the reaction Si3H8* + Cl* → SiH3SiH2SiH2* + HCl* on Si-terminated Mo3Si(110) precovered with 8.9 Cl per nm², 1.35 nm² cell
functional: optB88-vdW//rev-vdW-DF2
remark: the same calculation in rev-vdW-DF2 missed its lab check on clean surfaces' barriers; the surface itself rearranges; the layer rearranges into a higher form than its reference, and a lower one may exist; an adsorbed state may be short-lived; the barrier may be too high, as the path starts above the reactants' lowest state
reverse activation barrier from the separately adsorbed products: 3.51 eV

CH₃OH* → CH₂OH* + H* on Mo(110) already carrying 10.7 × 10¹⁴ O adatoms/cm², 1.12 nm² of surface per periodic cell
functional: optB88-vdW//rev-vdW-DF2
remark: the same calculation in rev-vdW-DF2 missed its lab check on clean surfaces' barriers; the layer rearranges into a lower form than its reference; the layer has a lower arrangement that the search missed
reverse activation barrier from the separately adsorbed products: 1.02 eV

H loss from Si₂H₆* to give SiH₃SiH₂* and H* on the Si-terminated (112) facet of tetragonal-phase WSi₂ already carrying 8.0 Cl adatoms per nm², 1.24 nm² of surface per periodic cell
functional: rev-vdW-DF2
remark: this method missed its lab check on clean surfaces' barriers; the surface itself rearranges; the layer rearranges into a lower form than its reference; the layer rearranges into a higher form than its reference, and a lower one may exist; the layer has a lower arrangement that the search missed; the saddle has no imaginary mode on a rigid slab; may include a further rebuilding of the surface
reverse activation barrier from the separately adsorbed products: 0.06 eV

reaction O₂* → 2 O* on Ru(101̄5) precovered with 2.4 Me-amd per nm², 1.69 nm² cell, Me-amd: N,N'-dimethylacetamidinate
functional: RPBE//rev-vdW-DF2
reverse activation barrier from the separately adsorbed products: 3.38 eV